Calculations on the reaction La-O + HF → La-F + H-O of one molecule with one La-O bond in amorphous phase of La₂Hf₂O₇ (for a single typical 2.4 Å bond, target La 7-fold coordinated by O, leaving O attached to 1 Hf and 2 La at 100° and 106° to the bond) with PBE0-D3(BJ) on r²SCAN+rVV10 geometries (remark: a learned potential made the glass; the molecule falls apart with no barrier; the attacked bond doesn't fully break) yield a calculated supercell band gap at Γ in the product state of 5.89 eV.